Simulation summary

r2SCAN+rVV10 gives planar layered-hexagonal ZnO, constrained flat (cell relaxed to zero stress) an average Bader charge of Zn of 1.31 e and an average Bader charge of O of -1.31 e.